yttrium nickel silicide YNi11Si (C2/m)
functional: r2SCAN
per-atom electron population of the occupied Y(4d) states: 2.3
centroid of the occupied Y 4d PDOS (E_F = 0): -3.03 eV
per-atom electron population of the occupied Ni(3d) states: 8.8
centroid of the occupied Ni 3d PDOS (E_F = 0): -2.20 eV
per-atom electron population of the occupied Si(3p) states: 3.2
centroid of the occupied Si 3p PDOS (E_F = 0): -4.85 eV

lanthanum ruthenium arsenide La2Ru12As7 (P-6)
functional: r2SCAN
DOS at E_F: 0.45 per eV per atom

SrGd2O4 (Fd-3m)
functional: r2SCAN
electron effective mass m_n* (density of states): 0.47 m₀
N_c at room temperature: 8e+18 cm^-3
separation between the lowest conduction band and the next one of the same spin: 0.35 eV
hole mass: 1.5 m₀
density of states effective mass of holes: 2.0 m₀
effective density of states at the valence band edge at room temperature: 6.9e+19 cm^-3

scandium hafnium iron germanide ScHf2Fe4Ge4 (Immm)
functional: r2SCAN
ρ_calc: 8.93 g/cm3

GePO3F (P21/c)
functional: r2SCAN+rVV10
bulk modulus K: 23 GPa

CaSr2BaSb2O (I4mm)
functional: r2SCAN+rVV10
electron effective mass m_n* (density of states): 0.32 m₀
N_c at room temperature: 4.5e+18 cm^-3
energy of the next conduction band above the lowest one: 0.55 eV
hole mass: 0.40 m₀
density of states effective mass of holes: 1.4 m₀
effective density of states at the valence band edge at room temperature: 4.3e+19 cm^-3

intermetallic Sr3Ag3Sn (C2/m)
functional: r2SCAN
electric field gradient V_zz at Sn: 6.56 ×10²¹ V/m²
asymmetry parameter η of the Sn EFG tensor: 0.04

lanthanum cobalt antimonide La2CoSb4 (P-4m2)
functional: r2SCAN+rVV10
average volume per atom: 27.6 Å³/atom

strontium aluminate (SrAl2O4) (Ama2)
functional: r2SCAN shifted to the HSE06 gap
RI at 589 nm (along a): 1.64
real part of the refractive index for E ∥ b at 589 nm: 1.65
n_c(589 nm): 1.64
experiment: SrAl2O4 (P21): refractive index 1.649 (at 589 nm, least principal value), refractive index 1.663 (at 589 nm, greatest principal value)

Mg2TeS4 (Fdd2)
functional: r2SCAN
average electron effective mass: 0.44 m₀

intermetallic Mg2RhCu3 (R-3m)
functional: r2SCAN
hyperbolic bandwidth: 0.00 eV
average imaginary part of the interband relative permittivity (800–2500 nm): 36

intermetallic ZrTaMnRu (P4mm)
functional: r2SCAN
reflectance (λ = 450 nm): 58 %
reflectance (λ = 550 nm): 56 %
reflectance (λ = 633 nm): 54 %
reflectance (λ = 650 nm): 54 %